formula  symmetry  method  result  experimental value
Sr3Hf3O6(BO3)2  P-62m  DFT-r2SCAN  electronic part of the relative permittivity (εel) 3.48; frequency of the lowest Γ-point optical mode 22 cm-1; highest zone-centre phonon wavenumber with the longitudinal-optical (LO) correction 1407 cm-1; average frequency of the IR-active modes 126 cm-1  -
Na6Li2Hg  P4/nmm  DFT-r2SCAN  net spin moment 0.00 μ_B/atom  -
PSCl  Cmce  r2SCAN+D4  net spin moment 0.00 μ_B/atom  -
InHfS4Cl  Pmmn  r2SCAN+rVV10  electron effective mass for density of states calculations 0.73 mₑ; electron effective mass in the lightest direction 0.28 mₑ; electron effective mass in the heaviest direction 2.94 mₑ; CB to CB+1 separation ΔE at the CBM k-point 0.43 eV; valence-band DOS effective mass 1.74 mₑ; mh* along the lightest direction 0.47 mₑ  -
Cs2PdCl2F3  P4/mmm  DFT-r2SCAN  cell volume per atom 27.0 Å^3/atom  -
NaHSe  R3m  DFT-r2SCAN  formation energy from the elements -0.71 eV/atom  NaHSe (II, R-3m): formation enthalpy -27.8 kcal/mol
Sc5Tl3  P63/mcm  r2SCAN, from the Fermi surface  average unscreened plasma frequency 1.61 eV  -
K2CuAuI4  Fmm2  DFT-HSE06  calculated smallest direct band-gap energy Eg,dir 3.54 eV; calculated E_gap with SO coupling 3.17 eV  -
La2W3O12  C2/c  DFT-r2SCAN  formation energy from the elements -2.87 eV/atom  formation enthalpy -4540 kJ/mol
RbHg(CO3)F  P-6m2  DFT-r2SCAN  calculated smallest direct band-gap energy Eg,dir 0.75 eV  -
Ge3TeI2Br2  C2  r2SCAN+rVV10  εs 37.0  -
Zr3CdC  Pm-3m  DFT-PBEsol  formation energy from the elements -0.50 eV/atom  -
TiBeSi  I41md  DFT-r2SCAN  formation energy from the elements -0.50 eV/atom  -
ScAlO3  P63/mmc  DFT-r2SCAN  formation energy from the elements -3.56 eV/atom  -
CaPt2Zn3  P6/mmm  DFT-r2SCAN  formation energy from the elements -0.70 eV/atom  -
CsBeI3  R3m  a fit to the RPA's screening (on r2SCAN's bands)  range-separation parameter μ 1.13 Å⁻¹  -